DFT results

La2TiFeO6 [Fm-3m]; DFT (PBEsol); formation energy per atom: -2.91 eV atom⁻¹
cubic BaMg4La [F-43m]; DFT (PBEsol); formation energy per atom: -0.07 eV atom⁻¹
Pb2ZrSnO6 [P4/mmm]; SevenNet-0 (machine-learned potential); formation energy per atom: -1.92 eV atom⁻¹
orthorhombic HfNbO4 [Pmmn]; DFT (LDA) (remark: doubtful: it includes the strain energy of another functional's geometry); formation energy per atom: -3.29 eV atom⁻¹
CsGaMnO4 [Imm2]; PBE+U; formation energy per atom: -1.91 eV atom⁻¹
CrVS4 [P-6m2]; DFT (LDA) (remark: doubtful: it includes the strain energy of another functional's geometry); formation energy per atom: -1.03 eV atom⁻¹
rhombohedral Ag2Mg2CO [R3m]; DFT (r2SCAN) (remark: doubtful: it includes the strain energy of another functional's geometry); formation energy per atom: -0.05 eV atom⁻¹
orthorhombic W3MoO12 [Pmm2]; SCAN (remark: doubtful: it includes the strain energy of another functional's geometry); formation energy per atom: -2.23 eV atom⁻¹
TiSSe, sheet; DFT (PBE); formation energy per atom: -1.21 eV atom⁻¹
monoclinic Ga7AlAs8 [Pm]; DFT (PBEsol); formation energy per atom: -0.32 eV atom⁻¹
monoclinic WNbVSi6 [P2]; DFT (r2SCAN) (remark: doubtful: it includes the strain energy of another functional's geometry); formation energy per atom: -0.40 eV atom⁻¹
B3 ZrC; PET-OMat-S (machine-learned potential); formation energy per atom: -0.30 eV atom⁻¹ [experiment: ZrC (cubic, NaCl-type, Fm-3m): formation enthalpy -184.6 kJ/mol]